First-principles data

| crystal | space group | case | theory | remark | result | observed |
|---|---|---|---|---|---|---|
| InSeS | No. 14 | - | r2SCAN and r2SCAN+rVV10 | - | maximum polar LO phonon wavenumber 325 cm⁻¹ | - |
| BaCuMgF$_{7}$ | No. 14 | at 600 K | r²SCAN | - | frequency at 50% cumulative lattice thermal conductivity for 100 nm grains 48 cm⁻¹; frequency at 90% cumulative lattice thermal conductivity for 100 nm grains 204 cm⁻¹ | - |
| Nd3Au3Sb4 | I-43d | - | r2SCAN+rVV10 | without LO-TO splitting | maximum zone-center phonon frequency (no LO-TO splitting) 163 cm⁻¹ | - |
| RhAsS | Pca21 | - | r²SCAN | without LO-TO splitting | maximum zone-center phonon frequency (no LO-TO splitting) 386 cm⁻¹ | - |
| BaSr2Sb2 | P-3m1 | - | HSE06 + spin-orbit coupling | - | intrinsic Seebeck coefficient along the a axis at 900 K -488 μV K⁻¹; S$_{c}$ (undoped, 900 K) -159 μV K⁻¹ | - |
| V$_{3}$Sb$_{2}$ | No. 12 | - | r²SCAN | - | dω_max/dP 5.4 cm-1/GPa; mode Grüneisen parameter γ of the highest optical phonon 1.18; minimum mode Grüneisen parameter γ$_{min}$ (ω ≥ 50 cm-1) -0.6; K$_{0}$ 61 GPa | - |
| ZrAl3-type Pd$_{3}$In | - | at 300 K | r²SCAN | - | wavenumber below which vibrational modes carry 50% of the heat current 82 cm⁻¹; wavenumber below which vibrational modes carry 90% of the heat current 148 cm⁻¹ | - |
| BaReH9 | P63/mmc | - | r²SCAN | - | maximum phonon wavenumber 2130 cm⁻¹; average phonon frequency ⟨ω⟩ 969 cm⁻¹; Debye temperature θ$_{D}$ from the average phonon frequency 1859 K; largest phonon DOS gap 757 cm⁻¹; zero-point vibrational energy (ZPVE) 180.3 meV/atom; specific isochoric heat capacity c$_{v}$ at T = 298 K 0.332 J/(g K) | - |
| Cd2SeS | I-42d | - | HSE06 + spin-orbit coupling | - | intrinsic σ/τ at 900 K 0.00011 ×10¹⁸ per Ω m s | - |
| normal spinel Mg$_{2}$SnO$_{4}$ | - | at 600 K | r²SCAN | - | wavenumber below which vibrational modes carry 50% of the heat current 82 cm⁻¹; wavenumber below which vibrational modes carry 90% of the heat current 254 cm⁻¹ | - |
| BaAsSe$_{2}$ | No. 5 | p-type carriers | HSE06 + spin-orbit coupling | - | thermopower S with 1e+18 carriers/cm³ at 300 K 586 μV K⁻¹; thermopower S with 1e+19 carriers/cm³ at 300 K 393 μV K⁻¹; thermopower S with 1e+20 carriers/cm³ at 300 K 231 μV K⁻¹; thermopower S with 1e+21 carriers/cm³ at 300 K 97 μV K⁻¹ | - |
| Pb$_{4}$Zr$_{2}$Ta$_{2}$O$_{13}$ | No. 1 | - | r²SCAN | - | electronic part of the relative permittivity (ε$_{el}$) 5.48; refr. index 2.34; refractive index anisotropy (Δn) 0.040; reflectance R (hν < E$_{g}$) 0.161; electronic polarizability 44.6 Å³ per formula unit; maximum polar LO phonon wavenumber 863 cm⁻¹ | - |
| SrGaIrO5 | C2/c | - | r2SCAN and PBEsol+U | - | maximum polar LO phonon wavenumber 741 cm⁻¹ | - |
| HgGeTe | No. 156 | conduction electrons | HSE06 + spin-orbit coupling | - | thermopower S with 1e+18 carriers/cm³ at 300 K -6 μV K⁻¹; thermopower S with 1e+19 carriers/cm³ at 300 K -6 μV K⁻¹; thermopower S with 1e+20 carriers/cm³ at 300 K -5 μV K⁻¹; thermopower S with 1e+21 carriers/cm³ at 300 K -4 μV K⁻¹ | - |
| alpha-LiBNH$_{5}$ | - | conduction electrons | r2SCAN + spin-orbit coupling | - | thermopower S with 1e+18 carriers/cm³ at 300 K -426 μV K⁻¹; thermopower S with 1e+19 carriers/cm³ at 300 K -234 μV K⁻¹; thermopower S with 1e+20 carriers/cm³ at 300 K -83 μV K⁻¹ | - |
| CuAs$_{2}$O$_{6}$ | No. 12 | at 300 K | r²SCAN | - | frequency at 50% cumulative lattice thermal conductivity for 100 nm grains 119 cm⁻¹; frequency at 90% cumulative lattice thermal conductivity for 100 nm grains 356 cm⁻¹ | - |
| SiSeS | No. 12 | p-type carriers | r2SCAN + spin-orbit coupling | - | thermopower S with 1e+18 carriers/cm³ at 900 K 742 μV K⁻¹; thermopower S with 1e+19 carriers/cm³ at 900 K 543 μV K⁻¹; thermopower S with 1e+20 carriers/cm³ at 900 K 346 μV K⁻¹; thermopower S with 1e+21 carriers/cm³ at 900 K 152 μV K⁻¹ | - |
| Rb$_{2}$CuVS$_{4}$ | No. 70 | at 600 K | r2SCAN+rVV10 | - | median group velocity of heat-carrying phonons along the direction of lowest thermal conductivity 1.2 km s⁻¹; median heat-carrier lifetime in the least thermally conductive direction 6.2 ps | - |
| Na$_{5}$Er$_{4}$Si$_{4}$O$_{16}$F | No. 82 | - | r²SCAN | - | maximum squared thickness-shear coupling factor 0.6 %; maximum e$_{31}$,f 0.36 C m⁻²; maximum energy harvesting figure of merit 1.1 GPa | - |
| Sr$_{4}$SbAsO | No. 107 | - | r2SCAN + spin-orbit coupling | - | intrinsic σ/τ at 900 K 0.0011 ×10¹⁸ per Ω m s | - |
| ZnAl$_{2}$TeSe$_{3}$ | No. 1 | at 300 K | r2SCAN+rVV10 | - | lattice contribution to the thermal conductivity parallel to a 7.9 W/m·K; lattice thermal conductivity κ$_{l}$ in the b direction 7.9 W/m·K; lattice thermal conductivity along the c axis 9.4 W/m·K | - |
| C$_{8}$H$_{8}$O$_{4}$Zn | No. 2 | p-type carriers | HSE06 + spin-orbit coupling | The holes are so heavy that they may hop rather than move in bands, which the calculation assumes | maximum power factor per unit relaxation time (PF/τ) at 300 K 5.7 ×10¹⁰ W/(m K² s); maximum power factor per unit relaxation time (PF/τ) at 600 K 6.1 ×10¹⁰ W/(m K² s); maximum power factor per unit relaxation time (PF/τ) at 900 K 5.3 ×10¹⁰ W/(m K² s) | - |
| ThGeO4 | I41/a | at 300 K | r²SCAN | - | cubic force at classical thermal amplitudes (% of harmonic) 14; percentage share of four-phonon interactions in the scattering of heat-conducting phonons 3; off-diagonal contribution to lattice thermal conductivity in percent 3 | - |
| FeGe | C2/m | - | r²SCAN | - | magnetic moment per atom 1.14 μ_B/atom | FeGe (B20, P213): saturation moment per atom = 0.5 μB (bulk, field-saturated helimagnet) |
| Pd$_{2}$Sb | No. 36 | - | HSE06 + spin-orbit coupling | - | ratio of a-axis electrical conductivity to relaxation time at 300 K without doping 250 ×10¹⁸ per Ω m s; ratio of a-axis electrical conductivity to relaxation time at 600 K without doping 250 ×10¹⁸ per Ω m s; ratio of a-axis electrical conductivity to relaxation time at 900 K without doping 260 ×10¹⁸ per Ω m s; intrinsic σ/τ along b at 300 K 190 ×10¹⁸ per Ω m s; intrinsic σ/τ along b at 600 K 190 ×10¹⁸ per Ω m s; intrinsic σ/τ along b at 900 K 190 ×10¹⁸ per Ω m s | - |
| melilite-type Ca$_{2}$BeSi$_{2}$O$_{7}$ | - | - | r²SCAN | - | largest component of the Pockels tensor 0.06 pm/V; maximum n³r 0.27 pm/V; highest n³r normalized by the relative permittivity in the field direction 0.03 pm/V | - |
| AgNiGaF$_{6}$ | No. 163 | at 300 K | r2SCAN+U | - | κ$_{L}$ 2.0 W/m·K; lattice contribution to thermal conductivity in the isotopically pure limit 2.1 W/m·K; phonon thermal conductivity κ$_{ph}$ in grains of size 100 nm 1.8 W/m·K; phonon thermal diffusivity 0.79 mm²/s; constant-volume volumetric heat capacity ρc_v 2.60 MJ/(m³ K); heat-capacity-weighted anharmonic linewidth-to-frequency ratio in percent 3.0 | - |
| Sr$_{2}$YbTaO$_{6}$ | No. 14 | at 600 K | r²SCAN | - | lattice contribution to the thermal conductivity parallel to a 2.0 W/m·K; lattice thermal conductivity κ$_{l}$ in the b direction 2.0 W/m·K; lattice thermal conductivity along the c axis 2.1 W/m·K | - |
| RuSi4P4 | P1 | holes | r2SCAN + spin-orbit coupling | - | maximum power factor per unit relaxation time (PF/τ) at 300 K 14 ×10¹⁰ W/(m K² s); maximum power factor per unit relaxation time (PF/τ) at 600 K 38 ×10¹⁰ W/(m K² s); maximum power factor per unit relaxation time (PF/τ) at 900 K 55 ×10¹⁰ W/(m K² s) | - |
| NZP-type BaTi$_{4}$(PO$_{4}$)$_{6}$ | - | - | r²SCAN | - | per-axis rms displacement of Ba atoms from equilibrium at 0 K 0.046 Å; per-axis rms displacement of Ti atoms from equilibrium at 0 K 0.039 Å; per-axis rms displacement of P atoms from equilibrium at 0 K 0.039 Å; per-axis rms displacement of O atoms from equilibrium at 0 K 0.060 Å | - |
| BiAsTeSe$_{2}$ | No. 160 | p-type carriers | r2SCAN + spin-orbit coupling | The undoped crystal's own electrons and holes change the coefficient by 10 μV/K or more up to 10¹⁸ per cm³ at 300 K, up to 10¹⁹ at 600 K and up to 10²⁰ at 900 K, and the second set's often at heavier doping and lower temperature too. Those values, of which some even have their sign reversed, hang on the gap, and on giving electrons and holes the same relaxation time. r2SCAN usually makes a gap too narrow. HSE06 gives these bands a gap of 0.24 eV | thermopower S with 1e+18 carriers/cm³ at 300 K 294 μV K⁻¹; thermopower S with 1e+19 carriers/cm³ at 300 K 228 μV K⁻¹; thermopower S with 1e+20 carriers/cm³ at 300 K 148 μV K⁻¹; thermopower S with 1e+21 carriers/cm³ at 300 K 41 μV K⁻¹ | - |
| CaFe2O4-type BaGd$_{2}$O$_{4}$ | - | - | r²SCAN | - | Ba rms displacement from equilibrium along a, ⟨u_a²⟩^(1/2), at 298 K 0.080 Å; square root of the b-axis mean-square displacement of Ba at 298 K 0.081 Å; rms displacement of Ba along c at 298 K 0.086 Å; Gd rms displacement from equilibrium along a, ⟨u_a²⟩^(1/2), at 298 K 0.071 Å; square root of the b-axis mean-square displacement of Gd at 298 K 0.065 Å; rms displacement of Gd along c at 298 K 0.069 Å | - |